According to DFT-PBEsol, CaZnOTe in P63mc has a volume of 20.9 Å^3/atom.
At the DFT-r2SCAN level, SnGaMg₆ in P4/mmm shows a resistivity ρ at 300 K of 8.7 μΩ·cm.